SevenNet-l3i5+D3(BJ) (machine-learned potential) run on InGaS2 (space group P63mc) finished: formation energy from the elements = -0.63 eV per atom
DFT (LDA) run on rhombohedral Ca1 I1 N1 Zn1 (space group #160) (remark: doubtful: it includes the strain energy of another functional's geometry) finished: formation energy from the elements = -0.85 eV per atom
DFT (PBE) run on TaNb2MoCo8 (space group R3m) (remark: doubtful: it includes the strain energy of another functional's geometry) finished: formation energy from the elements = -0.10 eV per atom
DFT (LDA) run on AgCu5Sn2 (space group Pm) finished: formation energy from the elements = 0.02 eV per atom
DFT (r2SCAN) run on monoclinic ordered ZnTe0.5S0.5 (space group #8) finished: formation energy from the elements = -0.73 eV per atom
PET-OMAD-S (machine-learned potential) run on orthorhombic ordered GaP0.75As0.25 (space group #38) finished: formation energy from the elements = -0.37 eV per atom
rev-vdW-DF2 run on rhombohedral C4 Ge1 Hf2 Si3 (space group #160) finished: formation energy from the elements = -0.07 eV per atom
DFT (PBE) run on Cs3CoF6 (space group Fm-3m) (remark: not the ground state) finished: formation energy from the elements = -2.40 eV per atom
DFT (r2SCAN) run on Ta4FeTe4Se4 (space group F-43m) (remark: not the ground state) finished: formation energy from the elements = -0.58 eV per atom
DFT (PBE) run on cubic N1 Nb1 (space group #225) finished: formation energy from the elements = -0.99 eV per atom; vs experiment: N1 Nb1 (phase not stated): formation enthalpy = -59 kcal/mol (298 K)
PET-OMat-S+D3(BJ) (machine-learned potential) run on trigonal Ge1 S3 Se1 Sn1 (space group #156) finished: formation energy from the elements = -0.36 eV per atom
PBEsol+D3 run on Li4BaMgSi2 (space group Pmm2) (remark: doubtful: it includes the strain energy of another functional's geometry) finished: formation energy from the elements = -0.24 eV per atom
DFT (PBE) run on rhombohedral Ir2 Mg1 Sc1 Y4 (space group #166) finished: formation energy from the elements = -0.36 eV per atom
PBE+D3(BJ) run on TiMo2NbS8 (space group P3m1) finished: formation energy from the elements = -1.11 eV per atom
DFT (r2SCAN) run on monoclinic Hf1 N4 Nb3 (space group #12) finished: formation energy from the elements = -1.50 eV per atom
PET-MAD-S 1.6 (machine-learned potential) run on trigonal Al5 Ga1 Sb6 (space group #157) finished: formation energy from the elements = -0.25 eV per atom
DFT (r2SCAN) run on orthorhombic Co7 Fe1 (space group #25) (remark: doubtful: it includes the strain energy of another functional's geometry) finished: formation energy from the elements = 0.02 eV per atom
revPBE run on rhombohedral Au2 In3 Sn1 (space group #166), R-3m-ordered, unlike-pair fraction 50% (remark: doubtful: it includes the strain energy of another functional's geometry) finished: formation energy from the elements = -0.19 eV per atom
DFT (PBE) run on trigonal Mo1 N2 Nb1 (space group #164) finished: formation energy from the elements = -0.72 eV per atom
MACE-MPA-0 (machine-learned potential) run on orthorhombic Al2 O6 Pb1 Zr1 (space group #44) finished: formation energy from the elements = -2.73 eV per atom
DFT (PBEsol) run on monoclinic Co2 Hf1 Si2 Ti1 (space group #11) (remark: doubtful: it includes the strain energy of another functional's geometry) finished: formation energy from the elements = -0.89 eV per atom
PET-OMat-S (machine-learned potential) run on orthorhombic Al3 Pt1 (space group #65) finished: formation energy from the elements = -0.48 eV per atom
DFT (PBEsol) run on cubic Ni1 Zn1 Zr6 (space group #200) finished: formation energy from the elements = -0.11 eV per atom
rSCAN run on monoclinic C5 Hf6 (space group #12) (remark: doubtful: it includes the strain energy of another functional's geometry) finished: formation energy from the elements = -1.14 eV per atom
SevenNet-0+D3(BJ) (machine-learned potential) run on cubic Al4 Mg1 O8 Zn1 (space group #216) finished: formation energy from the elements = -2.91 eV per atom
DFT (PBE) run on tetragonal Pb1 S2 Zn1 (space group #140) finished: formation energy from the elements = -0.51 eV per atom
DFT (PBE) run on Hf2TaNbC4 (space group Imm2) finished: formation energy from the elements = -0.84 eV per atom
DFT (PBEsol) run on tetragonal Ga1 Ge1 Sb1 Se4 (space group #119) finished: formation energy from the elements = -0.21 eV per atom
DFT (PBE) run on orthorhombic ordered ZrSi0.5Ge0.5 (space group #71) finished: formation energy from the elements = -0.58 eV per atom
DFT (PBE) run on monoclinic ordered Ga2Se1.5Te1.5 (space group #5) (remark: doubtful: it includes the strain energy of another functional's geometry) finished: formation energy from the elements = -0.40 eV per atom
SevenNet-0+D3(BJ) (machine-learned potential) run on hexagonal ordered Sn0.5Si0.5O2 (space group #186) finished: formation energy from the elements = -2.02 eV per atom
DFT (PBEsol) run on Ti3MoSi4 (space group Pm) (remark: doubtful: it includes the strain energy of another functional's geometry) finished: formation energy from the elements = -0.70 eV per atom